Simulation summary

[PBE+D3] CdCaI₄ [P2/m], nanosheet, 1-layer slab: m_h* (harmonic average over directions) = 0.833 m0
[DFT-PBE] rutile RuO₂(001) surface, 7.8 Å thick layer: average distance from each atom to its closest neighbor = 1.899 Å, extent of the slab's atomic coordinates along the surface normal = 6.074 Å, shortest interatomic distance = 1.845 Å
[DFT (LDA)] SnOS [P2₁3]: mean atomic volume = 15.3 Å³/atom
[DFT-PBEsol] MnCoF4, (100) film, about 10 Å thick ({110} on the underlying tetragonal axes), with Br for the outermost F: workfunction = 5.31 eV
[rVV10] GeCr₂SiSe₆ [R3], nanosheet, 1-layer slab: net magnetic moment μ = 0.60 μ_B/atom
[DFT-PBEsol] La₈Te [P-62m], point defect Vac_La× (13-fold site), calculated in a cell of 27 atoms: average DOS within approximately ±0.4 eV of the Fermi level = 1.408 states/eV per atom
[DFT (LDA)] MoSeTe [P3m1], sheet, 4 layers: calculated band gap = 0.48 eV
[rSCAN] CuLi₂O₂ [Immm], point defect Vac_Cu×, calculated in a cell of 25 atoms (remark: doubtful): average DOS within approximately ±0.4 eV of the Fermi level = 0.271 states/eV per atom
[PBE+rVV10L] Al₃InCu₂(110) surface [Fmm2], 8.6 Å thick layer: workfunction = 4.22 eV
[DFT-PBEsol] WTa(100) surface [Cmmm], 6.4 Å thick layer: workfunction = 4.13 eV
[DFT-PBE] InGa2Al2As2P3 [Cm]: calculated band gap = 1.23 eV
[MACE-MPA-0 (machine-learned potential)] delta′-Al₃Li: enthalpy of formation = -0.09 eV/atom
[PET-OMat-S+D3(BJ) (machine-learned potential)] ZnCd₂Cl₆ [C2/m], nanosheet, 1-layer slab: energy of cleavage = 0.20 J/m^2
[BLYP] α-Ge₃N₄, point defect Vac_N× (site 2 of 4), 28-atom supercell, N-rich conditions (remark: doubtful: it includes the strain energy of another functional's geometry): formation energy E_f = 2.09 eV
[DFT-r2SCAN] GeSi₁₁ [P3m1], point defect Vac_Si× (site 10 of 11), 36-atom supercell, Si-rich conditions (remark: doubtful: it includes the strain energy of another functional's geometry): formation energy E_f = 4.07 eV
[PET-MAD-S 1.6 (machine-learned potential)] TiHf₂N₂ [P2/m]: enthalpy of formation = -1.59 eV/atom